DFT results

[transition-state theory on rev-vdW-DF2//r2SCAN+rVV10] α-cristobalite SiO2(101) with 4.9 single silanols per nm², reaction O-Mn(EtCp)* + H2S → O-Mn(SH)* + EtCpH (co-reactant's ligand exchange; following O-H* + Mn(EtCp)2 → O-Mn(EtCp)* + EtCpH; the grafted Mn is bonded to one O and one OH of the surface), 1.63 nm² cell (remark: r2SCAN+rVV10 missed its lab check on barriers; the products lie above the transition state): log10 of the rate of crossing the barrier in s⁻¹ (from the gas at 1 Torr, per free site, 100 °C) = 2.2, log10 of the rate of crossing the barrier in s⁻¹ (from the gas at 1 Torr, per free site, 200 °C) = 2.2, log10 of the rate of crossing the barrier in s⁻¹ (from the gas at 1 Torr, per free site, 300 °C) = 2.2, log10 of the rate of crossing the barrier in s⁻¹ (from the gas at 1 Torr, per free site, 400 °C) = 2.2, log10 of the rate constant of crossing the barrier in s⁻¹ (from the adsorbed state, 100 °C) = 6.5, log10 of the rate constant of crossing the barrier in s⁻¹ (from the adsorbed state, 200 °C) = 7.6
[transition-state theory on ωB97M-V//r2SCAN+rVV10] (2×1) phase of H-covered Ge(001), reaction Si2H6(g) + H* → Si2H5* + H2(g) (exchange with a surface group; the molecule's Si atom gives one of its own H atoms to the leaving group, and takes the surface's) at a surface Ge atom, 2.56 nm² cell (remark: not checked against measurements): log10 of the rate of crossing the barrier in s⁻¹ (from the gas at 1 Torr, per free site, 300 °C) = -12.8, log10 of the rate of crossing the barrier in s⁻¹ (from the gas at 1 Torr, per free site, 400 °C) = -10.3, log10 of the rate of crossing the barrier in s⁻¹ (from the gas at 1 Torr, per free site, 500 °C) = -8.5, log10 of the rate constant of crossing the barrier in s⁻¹ (from the adsorbed state, 300 °C) = -6.2, log10 of the rate constant of crossing the barrier in s⁻¹ (from the adsorbed state, 400 °C) = -3.2, log10 of the rate constant of crossing the barrier in s⁻¹ (from the adsorbed state, 500 °C) = -1.0